Ag3 Co1 Ti4 (No. 21) was studied in MACE-MPA-0 (machine-learned potential), where its atomic volume equals 16.4 Å³ per atom.
Within r²SCAN, Cu1 In1 Mg1 Te3 (No. 8) is found to have an atomic volume of 31.5 Å³ per atom.
As3 Ga6 P1 Sb2 (No. 1) was studied in PET-OMat-S (machine-learned potential), where its atomic volume equals 25.2 Å³ per atom.
Within r²SCAN, Ca3Mg4 (P63/m) is found to have an atomic volume of 30.5 Å³ per atom.